Computed values

r2SCAN with the gap of HSE06, with independent particles gives BeAg₂SiSe₄ in I-4 (gap: HSE06, wavelength: 248, period: 100, width: 30, height: 150) a refractive index n of the film at 248 nm of 3.00 and an extinction coefficient k of the film at 248 nm of 1.45.
r2SCAN+rVV10 gives Bi₂SnCs₅P in P2₁/c (temperature: 300) a maximum directional lattice thermal conductivity at room temperature from the Boltzmann transport equation with r2SCAN of 0.27 W m-1 K-1, an isotope-pure κ_ph at room temperature, averaged over directions (BTE, r2SCAN) of 0.25 W m-1 K-1, a 4-phonon to total scattering rate ratio for heat-carrying modes (phonon BTE, r2SCAN, 300 K) of 12.4 %, a MFP below which phonons contribute 50% of κ_lat at room temperature (r²SCAN, BTE) of 15.9 nm, a κ_lat along the a axis at room temperature from the phonon Boltzmann equation in r2SCAN of 0.22 W m-1 K-1 and a r2SCAN lattice thermal conductivity κ_L in the b direction at room temperature from the phonon Boltzmann equation of 0.26 W m-1 K-1.
r2SCAN+U predicts that CuKO₂ in Immm (temperature: 300) has a c-axis lattice thermal conductivity at room temperature from the Boltzmann transport equation with r2SCAN+U of 12.51 W m-1 K-1.
HSE06 predicts that PtSiS in P2₁3 has a theoretical band gap E_g of 1.99 eV.
phonons at Γ and the response to a field (r2SCAN+rVV10) gives kesterite SnZnAg₂Te₄ (temperature: 900, bands: hse06, carriers: holes, doping: 19) a relative permittivity ε_r (static, AMSET input) of 13.3 and a ħω_po of 20 meV.
PBEsol gives V₂NH(01-11) surface in P-3m1 an E_surf of 1.15 J m-2.
r2SCAN+rVV10 predicts that Ba₄GeSb₄ in P-43n has a density ρ of 5.18 g/cm^3, an E_hull (compound itself excluded from the hull) of 6 meV atom⁻¹ and an atomisation energy per atom of 3.77 eV/atom.
r2SCAN+rVV10 gives BeSiTe₂ in R3m an elastic shear modulus of 19 GPa and an elastic modulus (E) of 49 GPa.
HSE06 gives Ti₂PoO₆ in Pnma an ε(0) of 76.8.
phonons alone in r2SCAN, at 300 K predicts that La₃S₄ in I-43d has an electron mean free path λ at room temperature (r2SCAN) of 0.8 nm.
r2SCAN, for the best-conducting or the mean polarisation predicts that CuCaNaKO₂ in I-4m2 has a photon energy at which the interband ε_2 reaches 1 for the best-conducting or the mean polarization of 1.02 eV and an energy of the lowest-lying plasmon mode for the most conducting or the mean polarization of 0.88 eV.
r²SCAN predicts that SnFe₅ in P-3m1 has a maximum atomic magnetic moment μ_max of 2.87 μB, a J_s of 1.93 T, a magnitude of the spin polarization at the Fermi level of 35 % and an energy of the lowest non-ferromagnetic order relative to the ferromagnetic state of 70 meV per magnetic atom.
r2SCAN+DMFT at 600 K with no U on the anions gives MoTaO₄ in I4₁md (double counting: following, bands: r2scan, kelvin: 600, wavelength: 633) a reflectance at a wavelength of 633 nm from dynamical mean-field theory of 25 %, an α_DMFT(λ = 633 nm) of 15.1 per μm, an E(α = 5 μm⁻¹) in DMFT (insulator) of 1.3 eV and a share of incident solar energy absorbed by a 200 nm thin film in DMFT of 67 %.
r2SCAN+rVV10 predicts that chalcopyrite CdGeAs₂(116) surface has an E_surf of 0.75 J m-2.
linear response in r2SCAN predicts that Y6N5 in C2/m has an electron-phonon mass enhancement parameter λ of 0.23.
PET-MAD, anharmonic (SCPH), on a structure that the potential relaxed and DFT didn't predicts that HgPb₂S₃ in P-3m1 (temperature: 600) has a lowest static phonon frequency in the supercell at 600 K (SCPH, machine-learned potential) of -40 cm⁻¹, a static-limit frequency of the lowest-lying mode that doubles the unit cell, from SCPH at 600 K with a machine-learned force field of -40 cm⁻¹, a lowest static optical phonon frequency at Γ (SCPH, ML potential, 600 K) of 36 cm⁻¹, a degree of anharmonicity at 600 K with zero-point vibrations included (SCPH, ML potential) of 0.59, a volume at 600 K from SCPH with a machine-learned potential of 25.71 Å³ per atom and a degree of anharmonicity σ at 600 K from SCPH with a machine-learning interatomic potential, neglecting zero-point vibrations of 0.59.
HSE06 gives AlSiHSe in P-3m1 a theoretical band gap E_g of 1.96 eV.
r²SCAN gives the (10-11) surface of LaNb7O19 in P321 an E_surf of 1.07 J m-2.
r²SCAN predicts that the (100) surface of Sc4CO3 in Pm-3m has an E_surf of 1.26 J m-2.
HSE06 with spin-orbit coupling where it matters, at 300 K gives vacancy-ordered double perovskite Cs₂TeI₆ a valence-band DOS effective mass m_d* from HSE06 of 3.82 m_0.
r²SCAN predicts that Pt₃CuBS₅ in P222₁ has a B_0 of 136 GPa.
r2SCAN+rVV10 gives Au₂Cs(114) surface in Immm a work function φ of 2.85 eV.
HSE06 gives SnZn₃Cs₂Te₆ in C2/c a theoretical E_g (direct) of 1.05 eV.
r²SCAN gives Sr3CaSc3In4GaO16 in Pm an electron Fröhlich coupling constant α of 1.67, a Fröhlich polaron binding energy for electrons of 113.3 meV, a Fröhlich polaron mass for electrons of 0.531 m_0, a Fröhlich polaron coupling constant α_h of valence-band holes of 7.16, an average LO phonon energy of 66 meV and a high-frequency relative permittivity used in polaron modelling of 4.16.